Computed values

[r²SCAN] Mg2GeO4 (Fd-3m): bulk modulus = 177 GPa; vs observed: bulk modulus = 179 GPa (spinel, single crystal, 298 K, adiabatic)
[an optimally tuned hybrid with spin-orbit coupling] BeTi(AsO₄)₂ (No. 82): computed band gap = 7.12 eV
[r²SCAN] ScNi₃ (No. 92), (100) surface: γ_surf = 2.08 J m-2
[r²SCAN] Ga2BAs3 (Cmc21): ΔHf = -0.25 eV atom⁻¹
[RPBE] Cs₆RhPd₂₃Te₁₂ (No. 8) (remark: on (001)): E_pzc from RPBE = -2.32 V, areal double-layer capacitance Cdl from DFT-RPBE = 11.5 μF/cm²
[r2SCAN+rVV10] In₄Ga₃O₉(AsO₄) (No. 148): computed band gap = 1.38 eV
[r²SCAN] MgPd₄ (No. 87): bulk modulus = 151 GPa
[r2SCAN+rVV10] Fe2AsP3 (Pm): mass density = 5.91 g/cm³, ΔE vs. competing phases = 22 meV per atom, cohesive energy per atom = 4.30 eV atom⁻¹